Crystal	Symmetry	Case	Method	Result
VInCa2O6	No. 14	-	CHGNet 0.3.0 (machine-learned potential)	V/N 12.3 A^3/atom
NiO2	No. 166	+2.4% biaxial strain in the (0001) plane, other dimensions held	LDA	reciprocal of the direction-averaged inverse hole effective mass 3.512 m_e; strain energy 15.35 meV/atom; half-trace of the in-plane stress tensor (compression negative) 9.665 GPa
CdScGaC2	P-4m2	-	r2SCAN	lowest q = 0 optical phonon frequency ν_opt (minus sign if imaginary) -103.4 cm⁻¹
BaGa2ZrO6	P4/mmm	on the lattice of BaAl2ZrO6	PW91	reciprocal of the direction-averaged inverse hole effective mass 1.067 m_e
CuAu-I ordered GaInAs2	No. 115	-	r2SCAN	Voigt–Reuss–Hill shear modulus 36.16 GPa; aggregate Young's modulus Y (VRH) 91.28 GPa; C11 118.5 GPa; C12 24.51 GPa; C13 47.67 GPa
NiPdPtFe	No. 47	-4.5% biaxial strain in the (010) plane	LDA	density of states within about 0.2 eV of the Fermi energy 1.034 states/eV per atom; average Fermi velocity 2.864 10⁵ m/s; spin polarization near the Fermi level -52.18 %; largest single-site spin moment (m_max) 2.954 Bohr magnetons
Cr3KO8	No. 12	spins ferromagnetic	LDA+U	total magnetic moment per atom 0.25 μB per atom
CoHfSi2	No. 47	-	r2SCAN	density of states within about 0.2 eV of the Fermi energy 0.543 states/eV per atom; average Fermi velocity 4.275 10⁵ m/s